DFT results

C₁₈H₁₂N₂O₂ [P1̄] by r2SCAN+rVV10 → hull distance 193 meV/atom, atomisation energy per atom 5.46 eV atom⁻¹, volumetric mass density 1.52 g cm⁻³
MgCoIn₂ [Cmcm] by r2SCAN → Curie point temperature 282 K, magnetic transition temperature (MFA) 387 K, Curie–Weiss temperature 387 K, spin-wave bandwidth 378 meV
La₂Mg₂Sb₃ [C2/m] by r2SCAN+rVV10 → La 5d electron count per atom (filled states) 2.2, occupied La 5d band center relative to the Fermi level -2.69 eV, La 4f electron count per atom (filled states) 0.2, occupied La 4f band center relative to the Fermi level -1.99 eV, Sb 5s electron count per atom (filled states) 1.6, occupied Sb 5s band center relative to the Fermi level -9.77 eV
VAsTe [Immm] by r2SCAN → net magnetic moment μ 0.0 Bohr magnetons per atom